With LDA, we obtain for a neutral Ga vacancy defect (VGa) (site 3 of 6) in Ga<sub>6</sub>NAs<sub>4</sub>Sb (Cm, No. 8) (36-atom simulation cell, with respect to the elemental phases) (remark: doubtful: it includes the strain energy of another functional's geometry) a formation enthalpy of 1.63 eV.
With PBEsol+DMFT, we obtain for the neutral N interstitial (N<sub>i</sub>) in Co<sub>3</sub>Ga<sub>2</sub>Al (P4/mmm, No. 123) (24-atom supercell) a largest paramagnetic-state d-shell local moment at long times of 0.326 μ_B and a maximum instantaneous local moment of a d shell of 1.398 μ_B.